compound; system; theory; remark; (-2/-4) charge transition level above the VBM of amorphous Al₂O₃ [eV]
an O vacancy with 2 N in place of 2 O beside it near the interface of amorphous Al2O3 on amorphous SiO2; 1.2 Å into the amorphous Al2O3 from interface 1; HISS; "one site in one model; the glass itself may hold the carrier; includes a wider rearrangement of the stack; an unsure charge correction; the same calculation in HSE06 missed its lab check"; 5.71